Simulation summary

Q: What does r2SCAN meta-GGA give for ordered In₀.₂₅Ga₀.₂₅Al₀.₅N in No. 115?
A: The volume is 12 Å³ per atom.

Q: What does r2SCAN+rVV10 give for Ag₂HgSiTeS₃ in No. 8?
A: The volume is 24 Å³ per atom.

Q: What does HSE06 hybrid DFT give for CuAl₃P₂Se₂ in No. 115?
A: The calculated band gap is 1.9 eV.

Q: What does a symmetry test for piezoelectricity give for lithium metavanadate (LiVO₃) in No. 14?
A: The largest coupling of a longitudinal thickness vibration is 0.0 %, the largest longitudinal piezoelectric strain coefficient is 0.0 pC/N, the size of the longitudinal piezoelectric coefficient d along c is 0.0 pC/N, the largest longitudinal piezoelectric stress coefficient is 0.00 C/m², the largest transverse coefficient e31,f of a clamped film is 0.00 C/m² and the largest longitudinal piezoelectric voltage coefficient is 0.0 mV m/N.

Q: What does r2SCAN meta-GGA give for Ni₅Si₃ in No. 15?
A: The density is 7.02 g/cm³, the energy above competing phases is 27 meV/atom, the cohesive energy is 5.15 eV/atom and the states at Fermi level is 0.48 per eV per atom.

Q: What does strained cells' stresses (r2SCAN+rVV10) give for CuSbTe2 in C2/m?
A: The longitudinal modulus, as AMSET was given it is 61 GPa.

Q: What does HSE06 hybrid DFT give for lutetium scandium oxide (LuScO₃) in No. 185?
A: The calculated band gap is 4.7 eV.

Q: What does r2SCAN meta-GGA give for NaCaTiV₃Co₄Sb₆ in No. 6?
A: The density is 6.48 g/cm³, the energy above competing phases is 41 meV/atom, the cohesive energy is 3.91 eV/atom and the states at Fermi level is 0.00 per eV per atom.